First-principles data

low-density amorphous InGaZnO4 (4.75 g/cm³), O atom (bonded to 3 In and 1 Ga at 1.87 to 2.25 Å), quenched, defect-free, sample ID 4 / LAK on r²SCAN geometries (remark: such values missed their lab check; a learned potential made the glass) / oxygen-17 quadrupolar coupling C_Q: 2.19 MHz